Ruddlesden-Popper Sr5Ti4O13, (001) film clamped to the lattice of SrMoO3, space group Cmc21, the ideal Ruddlesden-Popper cell's axes a ≤ b, single domain at 0 K and fixed strain by r2SCAN+rVV10 with PBEsol's Born charges and ε∞ (remark: this method missed its lab check; the cell is polar, so this may be a frozen ferroelectric's response) -> lowest principal value of the static dielectric constant κ 36.0, intermediate principal static dielectric constant 73.2, largest principal component of the total (electronic + ionic) static dielectric tensor 130
gaseous TaHF, name: fluorohydridotantalum by ωB97M-V//ωB97X-D3(BJ) -> tantalum 6s content of the orbital containing the added electron in the relaxed negative ion 59 %, tantalum 5d content of the orbital containing the added electron in the relaxed negative ion 30 %, contribution from outside the free atoms' occupied shells to the extra electron's orbital in the optimised anion 8 %, RMS orbital radius of the additional electron in the relaxed negative ion 2.2 Å
AsO⁺ + OH dissociation channel of isolated AsO(OH)⁺ by ωB97M-V//ωB97X-D3(BJ) (remark: not checked against measurements) -> dissociation energy D_0 1.79 eV
copper cluster (n = 5) on a bare TaC(100) substrate, most stable configuration found, no reaction with the surface by RPBE (remark: the same calculation in r2SCAN+rVV10 missed its lab check) -> Eb = [n E_adatom/slab − E_cluster/slab − (n − 1) E_slab]/n 0.69 eV, E_detach (one atom to an isolated adatom) 1.01 eV, E/atom above the bulk metal 0.59 eV, cluster binding energy per atom with respect to atoms in vacuum (> 0 if bound) 2.45 eV, E_frag (3 + 2 atoms, fragments adsorbed) 0.98 eV
gaseous PBr2⁻, anion of: phosphorus dibromide by ωB97M-V//ωB97X-D3(BJ) -> 2S+1 (ground state) 1
the reaction SiH3N(C(CH3)(NCH3))(CH3)* → SiH2N(C(CH3)(NCH3))(CH3)* + H* on Si-terminated NiSi2(111) by r2SCAN+rVV10//rev-vdW-DF2 (remark: not checked against measurements) -> energy change of the surface reaction, each species adsorbed on its own -1.03 eV
HfO2 (Pca21), C on O's site, charge +3, spin 1/2, on the O site with 4 Hf at a mean 2.18 Å, about C1 symmetry, nucleus: O with 1 C at 1.39 Å and 3 Hf at 2.15 to 2.44 Å, 1.39 Å from the atom with the most spin by HSE06 hybrid DFT (remark: the electron may be partly the host's own) -> isotropic ¹⁷O hyperfine constant A_iso -10.6 MHz, ¹⁷O dipolar hyperfine coupling T (A∥ = a_iso + 2T) -16.0 MHz, eQV_zz/h at the ¹⁷O nucleus -6.75 MHz, EFG asymmetry parameter η 0.43, Voronoi spin population of the atom 0.093 electrons, Ns↑ − Ns↓ in the atom's PAW sphere 0.002 electrons
Cr–Br pair (neutral atoms, isolated), different orbitals for different spins, lowest state found by scalar-relativistic Hartree-Fock (remark: unlike r2SCAN's) -> net number of unpaired electrons at 0.25 Å 3, net number of unpaired electrons at 1 Å 5